Relaxed structures from a DFT study of F on O's site in BeO (P63mc)

They can include metastable forms and reference structures, such as a clean host or a free molecule. Learned potentials proposed many of the starting structures, and made any amorphous part.

A periodic cell (Be112FO111, charge -3), relaxed in HSE06:
224
Lattice="-1.3454 -11.6513 4.3706 -9.4176 -6.9908 -4.3706 9.4176 2.3303 -8.7411" pbc="T T T"
O 2.547 -3.023 -11.581
O 0.002 -7.763 -11.456
O -1.341 -5.436 -11.453
O 1.331 -5.437 -11.47
Be 1.354 -3.857 -10.977
Be 0.009 -6.209 -10.927
F 3.876 -3.095 -9.732
O 5.392 -1.327 -9.357
O -1.329 -13.213 -9.261
O 0.006 -10.865 -9.271
O -1.34 -8.532 -9.266
O 1.345 -8.541 -9.274
O -2.679 -6.204 -9.276
O 0.023 -6.202 -9.274
O 2.726 -6.23 -9.271
O 1.359 -3.861 -9.309
Be 5.162 -3.966 -9.184
Be -4.032 -5.441 -8.75
Be 2.606 -2.954 -8.792
Be 6.697 -0.772 -8.754
Be -1.338 -14.76 -8.737
Be 0 -12.418 -8.741
Be -1.348 -10.092 -8.729
Be 1.343 -10.092 -8.74
Be -2.695 -7.766 -8.737
Be 0.006 -7.758 -8.74
Be 2.705 -7.774 -8.737
Be -1.329 -5.435 -8.746
Be 1.406 -5.425 -8.747
Be 8.082 1.558 -8.736
Be 4.148 -5.569 -8.588
Be 4.203 -3.992 -7.261
O 2.709 -3.098 -7.184
O -1.381 -14.752 -7.092
O -2.7 -12.426 -7.069
O -0.04 -12.382 -7.102
O 2.654 -12.388 -7.128
O -4.025 -10.088 -7.066
O -1.35 -10.073 -7.081
O 1.329 -10.085 -7.09
O 4.035 -10.107 -7.088
O -5.389 -7.768 -7.096
O -2.687 -7.756 -7.091
O 0 -7.757 -7.088
O 2.678 -7.803 -7.077
O 5.404 -7.836 -7.053
O -4.033 -5.434 -7.108
O -1.333 -5.434 -7.101
O 1.367 -5.445 -7.09
O 0.024 -3.12 -7.103
O 8.094 -3.098 -7.058
O 4.041 -0.768 -7.1
O 6.736 -0.765 -7.083
O 4.04 -5.622 -6.952
O 6.746 -5.47 -7.025
O 5.426 -3.096 -6.883
Be -2.693 -15.537 -6.554
Be -1.355 -13.194 -6.556
Be 1.312 -13.187 -6.591
Be -5.381 -10.876 -6.579
Be -0.019 -10.852 -6.55
Be 2.677 -10.866 -6.554
Be -4.035 -8.552 -6.555
Be -5.385 -6.215 -6.571
Be -2.683 -6.212 -6.562
Be 0.011 -6.203 -6.553
Be -1.327 -3.886 -6.562
Be 1.407 -3.889 -6.575
Be 2.728 -1.577 -6.579
Be 5.383 -1.593 -6.558
Be 8.064 -1.551 -6.553
Be 6.729 0.766 -6.561
Be -4.044 -13.207 -6.545
Be -2.702 -10.86 -6.548
Be 4.038 -8.56 -6.542
Be -1.352 -8.529 -6.549
Be 1.336 -8.545 -6.548
Be 2.689 -6.254 -6.497
Be 5.403 -6.27 -6.489
Be 6.71 -3.873 -6.524
O -5.38 -15.535 -4.905
O -2.684 -15.533 -4.905
O -6.734 -13.21 -4.9
O -4.039 -13.208 -4.896
O -1.362 -13.195 -4.905
O 1.246 -13.044 -4.912
O -5.397 -10.881 -4.914
O -2.69 -10.873 -4.905
O -0.035 -10.82 -4.899
O 2.666 -10.805 -4.907
O 5.407 -10.822 -4.902
O -6.748 -8.554 -4.935
O -4.042 -8.543 -4.918
O -1.356 -8.526 -4.905
O 1.328 -8.528 -4.895
O 4.033 -8.534 -4.888
O 6.74 -8.545 -4.892
O -5.388 -6.2 -4.948
O -2.688 -6.207 -4.937
O -0.004 -6.208 -4.905
O 2.668 -6.235 -4.859
O -1.339 -3.883 -4.92
O 1.358 -3.893 -4.918
O 6.761 -3.899 -4.852
O 2.703 -1.567 -4.92
O 5.388 -1.523 -4.871
O 5.406 -6.238 -4.849
O 4.031 -3.907 -4.729
Be -6.732 -14.757 -4.379
Be -4.03 -14.756 -4.374
Be -1.337 -14.752 -4.381
Be -5.388 -12.422 -4.371
Be -2.698 -12.42 -4.365
Be -0.045 -12.358 -4.36
Be 2.713 -12.389 -4.404
Be -6.728 -10.102 -4.375
Be -1.372 -10.072 -4.36
Be 1.328 -10.075 -4.366
Be 4.038 -10.091 -4.375
Be -8.07 -7.772 -4.379
Be -5.396 -7.777 -4.414
Be -2.713 -7.763 -4.355
Be -0.017 -7.753 -4.359
Be 2.681 -7.769 -4.351
Be 5.387 -7.773 -4.35
Be -4.028 -5.391 -4.445
Be 1.344 -5.437 -4.357
Be 4.037 -5.417 -4.361
Be 0.016 -3.127 -4.376
Be 2.731 -3.139 -4.372
Be 5.355 -3.128 -4.411
Be 1.362 -0.8 -4.388
Be 4.044 -0.789 -4.376
Be -4.048 -10.101 -4.326
Be -1.359 -5.438 -4.339
Be 6.735 -5.436 -4.346
O -3.995 -5.284 -2.885
O -4.041 -10.23 -2.752
O -5.467 -7.788 -2.833
O -2.663 -3.068 -2.754
O -8.075 -17.088 -2.737
O -6.732 -14.759 -2.741
O -4.023 -14.764 -2.736
O -5.394 -12.46 -2.724
O -2.674 -12.462 -2.722
O -8.072 -12.429 -2.717
O -0.005 -12.423 -2.71
O -6.734 -10.109 -2.722
O -1.349 -10.103 -2.713
O 1.337 -10.096 -2.714
O 4.036 -10.099 -2.717
O -2.667 -7.782 -2.742
O -0.005 -7.767 -2.711
O 2.683 -7.78 -2.703
O 5.375 -7.781 -2.701
O 4.032 -5.468 -2.68
O -1.327 -5.418 -2.724
O 1.344 -5.439 -2.708
O 0.008 -3.111 -2.724
O 2.669 -3.105 -2.698
O 1.346 -0.784 -2.739
Be -8.075 -15.531 -2.201
Be -5.379 -15.522 -2.215
Be -9.421 -13.197 -2.179
Be -6.729 -13.205 -2.192
Be -4.032 -13.205 -2.197
Be -1.333 -13.218 -2.191
Be -8.068 -10.872 -2.188
Be -5.353 -10.873 -2.197
Be -2.722 -10.876 -2.197
Be -0.009 -10.878 -2.183
Be 2.689 -10.887 -2.195
Be 4.031 -8.552 -2.182
Be -6.716 -8.541 -2.196
Be -1.373 -8.545 -2.178
Be 1.331 -8.544 -2.181
Be -5.08 -6.305 -2.243
Be -0.036 -6.201 -2.177
Be 2.685 -6.216 -2.178
Be -1.359 -3.902 -2.19
Be 1.342 -3.887 -2.179
Be -4.039 -3.812 -2.187
Be 0.007 -1.569 -2.191
Be 2.683 -1.565 -2.197
Be -2.918 -6.295 -2.081
Be -4.103 -8.006 -1.905
O -9.432 -17.881 -0.57
O -8.076 -15.512 -0.575
O -5.382 -15.491 -0.597
O -6.734 -13.196 -0.544
O -4.029 -13.205 -0.547
O -1.33 -13.231 -0.54
O -5.382 -10.907 -0.524
O -2.657 -10.935 -0.53
O 0.012 -10.89 -0.535
O 2.693 -10.872 -0.539
O -1.32 -8.578 -0.518
O 1.346 -8.548 -0.534
O -2.599 -6.271 -0.46
O 0.008 -6.215 -0.522
O -1.347 -3.878 -0.531
O 1.336 -3.89 -0.526
O 0.002 -1.559 -0.538
O -3.95 -8.711 -0.44
Be -8.094 -17.072 -0.024
Be -4.029 -14.752 -0.013
Be -6.735 -14.749 -0.017
Be -2.67 -12.458 -0.004
Be -5.383 -12.441 -0.001
Be -4.003 -10.193 0.016
Be -1.339 -10.122 -0.002
Be 1.347 -10.103 -0.009
Be -0.006 -7.766 -0.001
Be -1.367 -5.43 0.032
Be 1.336 -5.441 0.002
Be -0.013 -3.113 0.001
Be -2.662 -7.818 0.081
O -2.671 -12.441 1.65
O -1.339 -10.11 1.652
O 0 -7.766 1.651
Be -4.025 -13.204 2.192
Be -2.675 -10.9 2.199
Be -0.001 -10.887 2.17
Be -1.336 -8.554 2.206

A periodic cell (Be112FO111, charge -2, net moment 1 μB), relaxed in HSE06:
224
Lattice="-1.3454 -11.6513 4.3706 -9.4176 -6.9908 -4.3706 9.4176 2.3303 -8.7411" pbc="T T T"
O -0.004 -7.774 -11.462
O 1.323 -5.465 -11.464
O -1.347 -5.442 -11.461
O 2.576 -3.173 -11.516
Be -0.007 -6.227 -10.93
Be 1.315 -3.908 -10.931
O -1.332 -13.206 -9.277
O 0.01 -10.881 -9.283
O -1.338 -8.558 -9.271
O 1.344 -8.541 -9.283
O -2.684 -6.227 -9.277
O -0.007 -6.23 -9.275
O 2.686 -6.219 -9.271
O 1.319 -3.918 -9.264
O 4.019 -3.893 -9.221
O 5.428 -1.562 -9.222
Be 1.357 -10.102 -8.759
Be -4.037 -5.455 -8.765
Be -1.344 -14.76 -8.739
Be 0.032 -12.438 -8.713
Be -1.329 -10.111 -8.729
Be -2.687 -7.783 -8.741
Be 0 -7.778 -8.74
Be 2.692 -7.768 -8.741
Be 1.338 -5.45 -8.739
Be -1.346 -5.446 -8.747
Be 4.032 -5.433 -8.741
Be -0.002 -3.112 -8.74
Be 2.662 -3.134 -8.674
Be 5.365 -3.083 -8.718
Be 6.717 -0.775 -8.748
O -1.374 -14.769 -7.09
O -0.008 -12.452 -7.09
O -2.69 -12.43 -7.09
O -4.025 -10.103 -7.082
O -1.328 -10.113 -7.081
O 1.355 -10.098 -7.109
O 4.038 -10.074 -7.076
O -5.377 -7.773 -7.092
O -2.678 -7.783 -7.09
O 0.003 -7.776 -7.089
O 2.69 -7.767 -7.087
O 5.384 -7.758 -7.088
O -4.023 -5.467 -7.135
O -1.338 -5.443 -7.1
O 1.343 -5.449 -7.082
O 4.037 -5.448 -7.075
O 6.729 -5.434 -7.087
O 0.004 -3.107 -7.086
O 5.381 -3.117 -7.063
O 8.069 -3.111 -7.091
O 6.734 -0.777 -7.076
O 2.682 -3.138 -7.032
O 4.024 -0.78 -6.957
Be -2.698 -15.542 -6.561
Be -4.03 -13.204 -6.563
Be -1.329 -13.212 -6.553
Be -5.372 -10.872 -6.557
Be -2.674 -10.88 -6.552
Be -1.334 -8.564 -6.553
Be 1.354 -8.559 -6.555
Be -4.033 -8.545 -6.555
Be -5.377 -6.221 -6.568
Be -2.679 -6.229 -6.57
Be 0.003 -6.224 -6.556
Be 2.693 -6.221 -6.552
Be 5.383 -6.214 -6.554
Be -1.335 -3.885 -6.562
Be 6.723 -3.88 -6.55
Be 8.063 -1.557 -6.557
Be 2.706 -1.542 -6.555
Be 5.349 -1.536 -6.566
Be 6.727 0.765 -6.557
Be 2.613 -10.952 -6.453
Be 0.056 -10.933 -6.537
Be 4.038 -8.559 -6.548
Be 1.344 -3.892 -6.536
Be 4.038 -3.888 -6.54
Be 1.455 -13.238 -6.343
O -5.381 -15.532 -4.909
O -2.695 -15.545 -4.913
O -6.729 -13.2 -4.915
O -4.043 -13.2 -4.92
O -1.386 -13.209 -4.893
Be 2.594 -12.435 -4.902
O -5.379 -10.867 -4.911
O -2.693 -10.873 -4.9
O -0.005 -10.878 -4.876
O 5.385 -10.865 -4.896
O -1.342 -8.551 -4.902
O -6.728 -8.54 -4.905
O -4.034 -8.541 -4.905
O 1.336 -8.532 -4.9
O 4.048 -8.52 -4.893
O 6.727 -8.539 -4.903
O -5.38 -6.213 -4.928
O -2.668 -6.235 -4.931
O 0.005 -6.218 -4.906
O 2.694 -6.214 -4.899
O 5.392 -6.208 -4.9
O -1.321 -3.894 -4.926
O 1.347 -3.893 -4.89
O 4.044 -3.888 -4.886
O 6.739 -3.889 -4.896
O 2.673 -1.563 -4.872
O 5.395 -1.565 -4.878
O 2.697 -10.757 -4.806
O 1.183 -13.279 -4.728
Be -6.728 -14.757 -4.389
Be -4.027 -14.754 -4.394
Be -5.378 -12.418 -4.39
Be -2.703 -12.427 -4.369
Be -6.725 -10.088 -4.37
Be -4.035 -10.087 -4.367
Be -1.342 -10.1 -4.365
Be 6.72 -10.102 -4.376
Be -8.077 -7.767 -4.372
Be -2.688 -7.768 -4.37
Be -0.001 -7.767 -4.371
Be 2.692 -7.773 -4.371
Be 5.385 -7.762 -4.37
Be -6.735 -5.442 -4.37
Be -4.014 -5.441 -4.41
Be -1.342 -5.436 -4.375
Be 1.347 -5.441 -4.368
Be 4.042 -5.437 -4.369
Be 6.743 -5.438 -4.366
Be 0 -3.113 -4.358
Be 2.692 -3.107 -4.364
Be 5.393 -3.107 -4.364
Be 1.34 -0.782 -4.363
Be 4.035 -0.782 -4.39
Be -0.052 -12.431 -4.305
Be 1.341 -10.089 -4.328
Be 4.046 -10.085 -4.34
Be -5.382 -7.749 -4.342
Be -2.671 -3.113 -4.35
O -4.01 -14.749 -2.765
O -8.088 -12.417 -2.755
O -5.372 -12.413 -2.756
O -3.994 -5.448 -2.792
O -2.541 -3.048 -2.762
O -8.073 -17.089 -2.729
O -6.72 -14.756 -2.747
O -2.7 -12.422 -2.717
O -0.037 -12.414 -2.663
O -6.728 -10.099 -2.723
O -4.038 -10.09 -2.72
O -1.356 -10.09 -2.71
O 1.324 -10.088 -2.686
O 4.05 -10.09 -2.69
O -5.389 -7.768 -2.718
O -2.688 -7.763 -2.722
O -0.003 -7.765 -2.719
O 2.688 -7.769 -2.716
O 5.377 -7.765 -2.718
O -1.328 -5.437 -2.729
O 1.352 -5.441 -2.718
O 4.038 -5.439 -2.719
O 0.044 -3.105 -2.717
O 2.706 -3.11 -2.712
O 1.349 -0.774 -2.715
Be -5.331 -15.566 -2.278
Be -6.728 -13.164 -2.259
Be -8.079 -15.541 -2.215
Be -9.42 -13.203 -2.191
Be -4.04 -13.202 -2.192
Be -1.357 -13.204 -2.164
Be -8.075 -10.868 -2.193
Be -5.38 -10.865 -2.188
Be -2.699 -10.867 -2.182
Be -0.012 -10.87 -2.162
Be 2.685 -10.91 -2.195
Be 4.036 -8.55 -2.185
Be -6.715 -8.523 -2.191
Be -4.058 -8.511 -2.19
Be -1.356 -8.537 -2.186
Be 1.338 -8.546 -2.181
Be -2.699 -6.186 -2.201
Be -0.006 -6.209 -2.193
Be 2.692 -6.216 -2.192
Be -1.346 -3.862 -2.194
Be 1.358 -3.88 -2.187
Be -0.002 -1.552 -2.19
Be 2.696 -1.55 -2.184
Be -5.426 -5.963 -2.134
Be -4.483 -3.999 -2.083
O -5.298 -15.596 -0.703
O -6.734 -13.145 -0.661
O -9.431 -17.869 -0.557
O -8.044 -15.53 -0.572
O -4.047 -13.199 -0.553
O -1.359 -13.209 -0.519
O -5.38 -10.867 -0.537
O -2.695 -10.87 -0.533
O -0.009 -10.869 -0.516
O 2.684 -10.864 -0.518
O -4.038 -8.54 -0.531
O -1.35 -8.539 -0.535
O 1.34 -8.536 -0.533
O -2.697 -6.211 -0.537
O -0.005 -6.212 -0.543
O -1.329 -3.883 -0.53
O 1.353 -3.879 -0.538
O -0.002 -1.554 -0.537
Be -6.639 -14.747 -0.34
Be -5.391 -12.432 0.014
Be -2.705 -12.43 0.011
Be -4.04 -10.091 0.002
Be -1.353 -10.092 0.004
Be 1.346 -10.099 -0.003
Be -2.699 -7.754 -0.005
Be -0.007 -7.761 -0.008
Be -1.359 -5.428 -0.009
Be 1.334 -5.429 -0.02
Be -0.004 -3.108 -0.005
F -6.183 -14.556 1.067
O -1.346 -10.085 1.65
O -0.001 -7.763 1.64
O -2.674 -12.398 1.652
Be -4.039 -13.228 2.172
Be -2.691 -10.869 2.186
Be -0.005 -10.875 2.18
Be -1.344 -8.539 2.188

A periodic cell (Be112FO111, charge -1), relaxed in HSE06:
224
Lattice="-1.3454 -11.6513 4.3706 -9.4176 -6.9908 -4.3706 9.4176 2.3303 -8.7411" pbc="T T T"
Be 1.346 -3.955 -11.511
O -0.014 -7.798 -11.448
O -1.337 -5.443 -11.447
O 2.752 -3.068 -11.414
O 1.345 -5.596 -11.326
Be -0.012 -6.251 -10.865
O -1.363 -13.192 -9.27
O -0.001 -10.877 -9.276
O -1.35 -8.554 -9.268
O 1.344 -8.55 -9.266
O -2.689 -6.219 -9.274
O 4.047 -3.891 -9.254
O 5.386 -1.553 -9.274
O -0.02 -6.235 -9.229
O 2.713 -6.234 -9.23
O 1.346 -3.893 -9.141
Be -4.027 -5.438 -8.752
Be -1.297 -14.828 -8.699
Be 0 -12.445 -8.743
Be -1.347 -10.107 -8.74
Be 1.345 -10.105 -8.74
Be -2.691 -7.77 -8.74
Be -0.004 -7.776 -8.724
Be 2.692 -7.775 -8.724
Be -1.345 -5.439 -8.724
Be 1.346 -5.412 -8.738
Be 4.038 -5.437 -8.724
Be 0.032 -3.129 -8.746
Be 2.66 -3.129 -8.746
Be 5.378 -3.107 -8.736
Be 4.036 -0.781 -8.745
Be 6.732 -0.774 -8.741
Be 8.112 1.563 -8.733
O -2.699 -12.416 -7.081
O 0 -12.428 -7.083
O 2.699 -12.417 -7.082
O -4.041 -10.091 -7.087
O -1.348 -10.1 -7.088
O 1.347 -10.102 -7.088
O 4.043 -10.098 -7.089
O -5.386 -7.762 -7.102
O -2.694 -7.768 -7.088
O -0.003 -7.779 -7.076
O 2.691 -7.779 -7.076
O 5.371 -7.767 -7.098
O 1.346 -5.456 -7.056
O -4.025 -5.437 -7.099
O -1.348 -5.439 -7.074
O 4.039 -5.438 -7.074
O 6.721 -5.431 -7.096
O -0.014 -3.103 -7.064
O 2.705 -3.102 -7.064
O 5.386 -3.106 -7.084
O 8.07 -3.119 -7.09
O 4.044 -0.778 -7.098
O 6.729 -0.78 -7.089
O -1.406 -14.72 -7.043
Be -4.032 -13.206 -6.557
Be -5.386 -10.868 -6.556
Be -2.696 -10.874 -6.555
Be 0 -10.883 -6.558
Be 2.696 -10.876 -6.556
Be 1.345 -8.551 -6.553
Be -4.046 -8.538 -6.555
Be -1.35 -8.548 -6.555
Be 4.039 -8.547 -6.554
Be -5.383 -6.205 -6.589
Be -2.691 -6.213 -6.553
Be 5.382 -6.214 -6.553
Be 1.346 -3.886 -6.572
Be 6.725 -3.888 -6.552
Be 2.698 -1.559 -6.566
Be 5.385 -1.555 -6.558
Be 8.069 -1.569 -6.551
Be 6.737 0.777 -6.557
Be -2.683 -15.535 -6.529
Be -1.346 -13.208 -6.535
Be 1.347 -13.208 -6.535
Be 0.003 -6.216 -6.55
Be 2.689 -6.217 -6.549
Be -1.344 -3.882 -6.55
Be 4.036 -3.881 -6.549
O -5.382 -15.535 -4.911
O -2.7 -15.544 -4.883
O -6.725 -13.201 -4.909
O -4.038 -13.207 -4.905
O -1.346 -13.195 -4.888
O 1.347 -13.195 -4.888
O -5.385 -10.874 -4.907
O -2.697 -10.869 -4.905
O 0 -10.87 -4.906
O 2.699 -10.87 -4.905
O 5.398 -10.871 -4.904
O -6.744 -8.546 -4.897
O -4.053 -8.537 -4.906
O -1.353 -8.542 -4.907
O 1.348 -8.543 -4.905
O 4.049 -8.544 -4.907
O 6.754 -8.544 -4.929
O -5.408 -6.212 -4.93
O -2.702 -6.212 -4.904
O -0.005 -6.213 -4.898
O 2.694 -6.215 -4.897
O 5.383 -6.216 -4.902
O -1.348 -3.885 -4.895
O 1.345 -3.881 -4.899
O 4.038 -3.884 -4.895
O 6.723 -3.883 -4.901
O 2.696 -1.551 -4.916
O 5.382 -1.555 -4.906
Be -6.723 -14.753 -4.38
Be -4.031 -14.762 -4.367
Be -5.379 -12.427 -4.373
Be -2.689 -12.433 -4.375
Be 0.001 -12.433 -4.371
Be -6.731 -10.094 -4.362
Be -4.046 -10.09 -4.377
Be -1.349 -10.097 -4.381
Be 1.349 -10.098 -4.38
Be 4.052 -10.096 -4.377
Be -5.422 -7.755 -4.363
Be -2.707 -7.764 -4.377
Be -0.003 -7.764 -4.381
Be 2.701 -7.766 -4.376
Be 5.406 -7.769 -4.373
Be -4.06 -5.438 -4.372
Be -1.352 -5.437 -4.369
Be 1.346 -5.433 -4.373
Be 4.041 -5.439 -4.368
Be 6.735 -5.444 -4.362
Be -2.694 -3.111 -4.368
Be 0.001 -3.106 -4.371
Be 2.69 -3.105 -4.372
Be 5.382 -3.108 -4.368
Be 4.038 -0.776 -4.383
Be -6.775 -5.506 -4.329
Be -8.073 -7.771 -4.204
O 1.345 -0.756 -2.769
O -6.722 -14.752 -2.728
O -4.039 -14.76 -2.715
O -8.073 -12.439 -2.718
O -5.378 -12.435 -2.721
O -2.697 -12.43 -2.728
O 0 -12.427 -2.72
O -6.716 -10.127 -2.709
O -4.044 -10.095 -2.73
O -1.349 -10.095 -2.733
O 1.35 -10.095 -2.732
O 4.047 -10.096 -2.731
O -5.389 -7.771 -2.706
O -2.698 -7.762 -2.731
O 0 -7.76 -2.738
O 2.697 -7.763 -2.731
O 5.379 -7.77 -2.721
O -4.032 -5.439 -2.72
O -1.344 -5.433 -2.719
O 1.346 -5.432 -2.719
O 4.036 -5.433 -2.718
O -2.688 -3.105 -2.717
O 0.004 -3.095 -2.716
O 2.686 -3.094 -2.717
Be -8.063 -15.544 -2.194
Be -5.382 -15.535 -2.186
Be -9.418 -13.219 -2.185
Be -6.725 -13.209 -2.183
Be -4.037 -13.21 -2.188
Be -1.351 -13.211 -2.195
Be -8.074 -10.883 -2.178
Be -5.381 -10.886 -2.185
Be -2.705 -10.879 -2.214
Be 0 -10.875 -2.211
Be 2.708 -10.879 -2.214
Be -4.044 -8.54 -2.19
Be -1.35 -8.53 -2.215
Be 1.348 -8.531 -2.215
Be 4.043 -8.542 -2.193
Be -5.388 -6.212 -2.158
Be -2.695 -6.209 -2.189
Be 0 -6.208 -2.19
Be 2.693 -6.209 -2.189
Be -4.038 -3.885 -2.185
Be -1.342 -3.877 -2.183
Be 1.345 -3.875 -2.181
Be 0.013 -1.532 -2.175
Be 2.677 -1.531 -2.175
Be -6.715 -8.58 -2.125
F -9.417 -17.359 -1.153
O -2.715 -10.884 -0.58
O 0 -10.866 -0.563
O 2.716 -10.882 -0.581
O -1.349 -8.52 -0.58
O 1.35 -8.52 -0.581
O -8.055 -15.522 -0.53
O -5.382 -15.537 -0.534
O -6.723 -13.203 -0.533
O -4.037 -13.21 -0.536
O -1.35 -13.203 -0.545
O -5.382 -10.883 -0.532
O -4.032 -8.546 -0.536
O -2.691 -6.21 -0.537
O 0.001 -6.211 -0.539
O -1.343 -3.884 -0.533
O 1.345 -3.887 -0.529
O 0.017 -1.557 -0.526
Be -1.392 -10.073 -0.098
Be 1.392 -10.072 -0.098
Be -6.735 -14.765 0.007
Be -5.381 -12.433 0.001
Be -2.693 -12.429 -0.012
Be 0 -12.442 -0.044
Be -4.044 -10.099 -0.009
Be -2.693 -7.761 -0.008
Be 0 -7.766 -0.018
Be -1.346 -5.437 -0.001
Be 1.346 -5.437 0.001
Be 0.003 -3.104 0.01
O -1.425 -10.066 1.492
O 1.425 -10.065 1.491
O -2.687 -12.425 1.64
O 0 -7.782 1.636
Be 0 -10.8 1.797
Be -4.027 -13.203 2.187
Be -2.689 -10.867 2.153
Be -1.355 -8.554 2.178
